Simulation summary

[HSE06 with spin-orbit coupling] Bi2Sb2C3H6Te5Cl2 (P1): difference between the minimum direct gap and the fundamental gap (HSE06+SOC) = 0.03 eV
[HSE06 with spin-orbit coupling] HgAlSbTe (Pmm2): difference between the minimum direct gap and the fundamental gap (HSE06+SOC) = 0.00 eV
[HSE06 with spin-orbit coupling] TlBi(CO3)2 (P21): difference between the minimum direct gap and the fundamental gap (HSE06+SOC) = 0.06 eV